DFT results

CCHCHCCCH2CH2CO* → CCH2CH2CO* + CCHCHC* on Ru(0001) by optB88-vdW//rev-vdW-DF2 (remark: the same calculation in rev-vdW-DF2 missed its lab check) => energy barrier for the surface reaction from the adsorbed initial state 0.55 eV
Mo(C2H5)F2* → MoF2* + C2H5* on Mo(110) by optB88-vdW//rev-vdW-DF2 (remark: the same calculation in rev-vdW-DF2 missed its lab check) => energy barrier for the surface reaction from the adsorbed initial state 0.36 eV